According to HSEsol, MoIr₇ in No. 225 has a density of states within about 0.2 eV of the Fermi level of 0.567 states/eV per atom, a shear modulus (Hill average) of 278.5 GPa, a Young's modulus (Hill average) of 682.1 GPa, an elastic constant C11 of 702.3 GPa, an elastic constant C12 of 267.9 GPa and an elastic constant C44 of 328.9 GPa.